First-principles data

* amorphous SiO$_{2}$ with a surface F coverage of 4.1 nm⁻², etch step (*O)SiF3 + CF4(g) → *OCF3 + SiF4(g) (CF4 breaking the last Si-O back bond; once the site has reacted with 1 HF), initial coordination shell of the reacting Si: 3 F at 1.56, 1.57 and 1.57 Å plus 1 O at 1.61 Å, scissile bond 1.61 Å, supercell area 1.45 nm²: r2SCAN+rVV10 (remark: one patch of a glass that a learned potential made; one site of one small amorphous model; the surface is metastable, as it has a lower form; so low a frequency is only rough) lower limit on the imaginary-mode frequency ν$_{i}$ at the saddle point 158 1/cm
* bond scission in a free BCl$_{2}$(PH$_{3}$) molecule to form BCl$_{2}$ and PH$_{3}$: ωB97M-V//ωB97X-D3(BJ) (remark: not checked against measurements) BDE(0 K) 0.84 eV
* amorphous MoO$_{3}$ slab with a surface OH density of 4.1 per nm², modeling the native oxide on molybdenum, reaction O-H* + Hf(OtBu)4 → O-Hf(OtBu)3* + tBuOH (Hf(OtBu)4 = tetrakis(tert-butoxo)hafnium), in-plane cell area 1.46 nm², pressure of the gas 10 Pa: transition-state theory on r2SCAN+rVV10 (remark: this method missed its lab check on sticking probabilities; a structure isn't fully relaxed; an upper limit; no saddle was found; one patch of a glass that a learned potential made; with estimated vibrations) log10 of the net turnover frequency in s⁻¹ at 150 °C, neglecting competing reactions 4.1, log10 of the net turnover frequency in s⁻¹ at 250 °C, neglecting competing reactions 4.0, log10 of the net turnover frequency in s⁻¹ at 350 °C, neglecting competing reactions 4.0, log10 of the net turnover frequency in s⁻¹ at 450 °C, neglecting competing reactions 3.9
* N on O's site in amorphous In-Ga oxide (In:Ga = 1:1), at an O site originally bonded to Ga at 1.84 Å, Ga at 1.84 Å, In at 2.18 Å: HSE06 (relaxed in HSE06) (remark: a learned potential made the glass; not checked against measurements, and a related check on crystals missed; one site in one model; includes a lasting rearrangement of the glass) E$_{CBM}$ - E(+/0) 0.39 eV, E(+/−) - E$_{VBM}$ 2.43 eV, E(+/0) - E$_{VBM}$ 2.45 eV
* the reaction Ir(EtCp)* → Ir* + (EtCp)* on Ir(211): rev-vdW-DF2 (remark: this method missed its lab check; the saddle has no imaginary mode on a rigid slab; the barrier may be too low, as DFT didn't follow the whole path; a much lower path may exist) forward activation barrier from the adsorbed reactant 1.46 eV
* polar o-phase of Hf$_{0.5}$Zr$_{0.5}$O$_{2}$ (Pca2₁), (001)-oriented film at +2% epitaxial strain, biaxial, one Hf$_{16}$Zr$_{16}$O$_{64}$ special quasirandom structure, uniform switching in which polar layers become spacers and vice versa: r2SCAN+rVV10 (remark: not checked against measurements; the path passes a structure below both polar states) ΔE$_{sw}$ (switching barrier) 20.4 meV per formula unit
* gaseous CuCp(PMe3)⁺, doublet, cation of: (cyclopentadienyl)(trimethylphosphine)copper: ωB97X-D3(BJ) energy of zero-point vibrations 5.385 eV
* HfCl$_{4}$ adsorbate on a bare β-Ga$_{2}$O$_{3}$(010) slab, 0.73 intact molecules per nm²: rev-vdW-DF2//r2SCAN+rVV10 (remark: not checked against measurements; the surface is metastable, as it has a lower form; at best metastable, as a reacted form is lower in r2SCAN+rVV10; a bond of the surface opens) adsorption energy, defined as E(adsorbate/surface) − E(surface) − E(free adsorbate) -3.36 eV
* first-order saddle point on the gas-phase potential energy surface for Si(CH$_{3}$)$_{3}$(OCH$_{3}$) + HOSiH$_{2}$OSiH$_{2}$OH → Si(CH$_{3}$)$_{3}$(OSiH$_{2}$OSiH$_{2}$OH) + CH$_{3}$OH, singlet path; path: proton relay through the neighboring OH; second reactant: a molecular model of a pair of neighbouring silanols; surface modeled: silica: ωB97X-D3(BJ) length of the breaking Si–O bond 1.83 Å, Mayer bond order of the breaking Si–O bond 0.68, H-O distance (shorter breaking bond) 1.48 Å, H-O Mayer bond order (shorter breaking bond) 0.28, H-O distance (longer breaking bond) 1.51 Å, H-O Mayer bond order (longer breaking bond) 0.22
* Cu2Al3 (P-3m1), Cu vacancy: PBEsol + dilute-defect thermodynamics with r2SCAN vibrations (remark: the same calculation in r2SCAN missed its lab check on diffusion in compounds) log10 c$_{eq}$ (per lattice site) at 400 °C, stoichiometric composition -1.8, log10 of the equilibrium defect site fraction (per lattice site) at 400 °C, 0.2 at.% Al excess -1.7, log10 of the equilibrium defect site fraction (per lattice site) at 400 °C, 0.2 at.% Cu excess -1.8
* Mo thermal ALD on Mo(110) with MoO$_{2}$Cl$_{2}$ as the precursor and Si$_{2}$H$_{6}$ as the co-reactant, doses: 10 Pa for 2 s then 100 Pa for 10 s, with 5 s purges: a mean-field microkinetic model on optB88-vdW//rev-vdW-DF2 (worse than guessing on published processes) (remark: this model missed its lab check; some by-products' volatility is assumed; saturation is unsure, as dense layers rebuild the surface; no growth of Mo, with solid SiO2 favoured; that may be false, as this functional puts deposition too far uphill) net Mo gain per ALD cycle at a substrate temperature of 200 °C 0.00 atoms/nm², net Mo gain per ALD cycle at a substrate temperature of 300 °C 0.00 atoms/nm², net Mo gain per ALD cycle at a substrate temperature of 400 °C 0.00 atoms/nm²
* bare RuAl(110), surface Ru atom (bonded to 6 Al and 4 Ru; level with the surface's top heavy atom; one of 8 alike): PBEsol ΔSCF on r2SCAN+rVV10 geometries (remark: its lab check passed, but had no case like this; its calibration, in a metal, may not carry over) binding energy of the Ru 3d5/2 photoemission line (zero at the Fermi level, calibrated using one measured line) 278.56 eV
* ZnInGaO$_{4}$ (R3m), Ir substituting for Zn, best-case growth conditions for incorporation, μ_Ir = 0 eV and μ_Zn = -1.86 eV with the elemental standard states as zero: r2SCAN with HSE06 band edges (remark: not checked against measurements) charge-state +2 formation energy (E$_{F}$ at the VB maximum) -1.77 eV, charge-state +1 formation energy (E$_{F}$ at the VB maximum) 0.23 eV, formation energy with the Fermi level at midgap 1.26 eV
* diamond cubic Si (Fd-3m), interstitial Nb, net spin 2 μB at charge +1 and 1 μB at charge 0: DD-r2SCAN (remark: from an extrapolated curve; such barriers missed their lab check, and real ones can be far lower) ΔE$_{b}$ for electron capture, q = +1 (classical, from potential energy curves along the configuration coordinate) 0.95 eV, classical hole-capture energy barrier from the crossing of the configuration-coordinate curves, initial charge 0 0.91 eV
* Zr(NMe2)4 adsorbed on Ru(0001), with a quarter layer of O in hcp hollows (2×2), 0.99 intact molecules per nm²: vdW-DF2 minimum Zr-O distance between adsorbate Zr and surface O 2.22 Å
* amorphous Ga-Zn-O with Ga:Zn = 5:1, Ga atom (neighbours O at 1.87 and 1.87 Å; H at 1.68 Å; nearest metal Ga at 2.93 Å; 1.6 Å from the defect) with the most spin in its sphere at an O vacancy holding one H (charge 0; as H on metal; the missing O was bonded to 3 Ga; nearest metals Ga at 1.6 Å, Ga at 1.8 Å, Ga at 2.3 Å, Ga at 3.4 Å and Ga at 3.5 Å): DFT-r2SCAN (remark: not checked against measurements; a learned potential made the glass; this method's Ga and In couplings were 30 to 70% too small in two measured radicals; the isotropic part lacks core polarization; this form is never the stable one in HSE06) ⁶⁹Ga isotropic hyperfine coupling constant 3980 MHz, ⁶⁹Ga hyperfine tensor principal component with the smallest absolute value 3894 MHz, ⁶⁹Ga hyperfine coupling A$_{yy}$ (intermediate-magnitude principal value) 3900 MHz, ⁶⁹Ga HFC tensor principal value of greatest magnitude 4147 MHz
* an isolated pair of neutral In and Sn atoms, lowest electronic state found, relative to the separate atoms: scalar-relativistic CCSD(T) (remark: not checked against measurements; less sure, as one determinant describes the pair poorly) interaction energy ΔE$_{int}$ at 0.9 Å 442.9 eV
* helium–lutetium neutral-atom pair in isolation, lowest-energy state found, with respect to the isolated atoms: scalar-relativistic r2SCAN (remark: not checked against measurements) interaction energy ΔE$_{int}$ at 0.1 Å 8864.6 eV, interaction energy ΔE$_{int}$ at 0.125 Å 6077.1 eV, interaction energy ΔE$_{int}$ at 0.15 Å 4364.7 eV, interaction energy ΔE$_{int}$ at 0.2 Å 2433.2 eV, interaction energy ΔE$_{int}$ at 0.25 Å 1469.4 eV, interaction energy ΔE$_{int}$ at 0.3 Å 951.4 eV
* β-phase ZrF$_{4}$(100), reaction Zr* + 4 F* + 2 CO(g) → Zr vacancy + ZrF4(CO)2(g) at a top Zr atom (originally bonded to 6 F), 1.54 nm^2 surface supercell: rev-vdW-DF2//r2SCAN+rVV10 (remark: not checked against measurements) overall ΔE per removed atom 2.08 eV
* a vacancy of O at the 180° domain wall on (010) in polar orthorhombic (Pca21) Hf0.5Zr0.5O2, with the tetragonal pattern reversed and the polar layers in register, which is locally Pbca, cations ordered in planes that alternate along c, charge +2, defect at (0.25, 0.25, 0.25) of the non-polar parent's cell, 4-fold O site, one defect per 53 Å² of wall, wall moving with oxygen crossing the cation plane: HSE06 on r2SCAN+rVV10 geometries (remark: not checked against measurements) domain-wall propagation barrier in the absence of the defect, at equal wall area 0.849 eV
* 2H-WS$_{2}$, P interstitial: DD-RSH-CAM (remark: a lower state may be missing; this method missed its lab check) most positive stable charge 0.00 e, lowest charge state that is stable -1 e
* substitutional C_O in the O-enriched (+5.6 O/nm²) Mo(110)/m-HfO$_{2}$(010)/Mo(110) junction, in m-HfO$_{2}$, 10.0 Å from the outermost atomic plane of the electrode at interface 1, coordinated by 3 Hf, 9.4×10¹³ cm⁻²: DFT-r2SCAN (remark: one site in one model; includes a wider rearrangement of the stack; a lone defect's would differ; not checked against measurements) defect formation energy with E$_{F}$ fixed at the electrode's Fermi level and graphite and O$_{2}$ molecules as reservoirs 8.28 eV
* hydrogenated amorphous silicon carbonitride (SiCN:H) with 21% H (modelled as Si46N32C26H28), one CO molecule, at one cell's lowest site, centred 2.65 Å from the nearest atom of the undisturbed glass, closest contact C to H 2.53 Å, at rest: r2SCAN+rVV10 (remark: the glass is a bond-switching model; for the intact gas, which may also react with the glass) q$_{Bader}$(molecule) -0.01 e, separation of the bonded atoms in the molecule 1.136 Å, maximum host-atom displacement 0.10 Å, glass deformation energy E$_{def}$ 0.01 eV
* CaAuIn$_{2}$ (Cmcm), r2SCAN cell and atomic positions, with b > c > a: r2SCAN + Boltzmann transport with a constant mean free path (remark: not checked against measurements) transverse ordinary magnetoresistance Δρ/ρ$_{0}$ (three-axis mean, B × mean free path = 100 T·nm) 1.8 %, transverse ordinary magnetoresistance Δρ/ρ$_{0}$ (three-axis mean, B × mean free path = 1000 T·nm) 36 %, longitudinal orbital MR (three-axis average, field × mean free path = 100 T nm) 0.69 %, longitudinal orbital MR (three-axis average, field × mean free path = 1000 T nm) 14 %